Simulation summary

Calculations on a Zn atom (bonded to 4 O; 2.41 Å from the defect) at interstitial H (charge -1; as H on metal; nearest metals In at 2.0 Å, In at 2.0 Å, Zn at 2.4 Å, Zn at 2.9 Å and In at 3.1 Å) in low-density a-InGaZnO4 (ρ = 5.53 g/cm³) with r2SCAN (remark: such values missed their lab check; a learned potential made the glass; usually not the lowest form at this charge) yield a nuclear quadrupole coupling constant C_Q of ⁶⁷Zn of 22.7 MHz and an asymmetry ηQ of the quadrupole coupling tensor of 0.33.